Calculated properties

| Formula | Space group | Method | Result |
|---|---|---|---|
| CuNiCoF6 | C2/c | r2SCAN+U | net magnetization 0.46 T |
| CsAgPuCl5 | C2/c | r2SCAN+U | net magnetization 0.21 T |
| Sc2S | P4/nmm | r2SCAN meta-GGA | net magnetization 0.071 T; electron spin polarisation at εF 11 % |
| TlCuMnCl6 | C2 | r2SCAN+U+rVV10 | net magnetization 0.25 T |